Computed values

Compound & Symmetry & Theory & Electron Frohlich coupling & Electron polaron binding [meV] & Electron polaron mass [m_e] & Hole Frohlich coupling & Mean longitudinal polar phonon [meV] \\
\hline
triclinic Be2(BO3)(OH)·H2O & P1, #1 & r²SCAN+rVV10 and r²SCAN & 1.85 & 215 & 0.77 & 5.36 & 113 \\